Fe3CoPtNi(11-20) surface [P3m1, No. 156], film 4.0 angstroms in thickness by LDA (remark: doubtful) -> spin polarization near the Fermi level -63.42 %
double perovskite Ba2CaIrO6 by PBE (remark: not the ground state) -> spin polarization near the Fermi level 8.07 %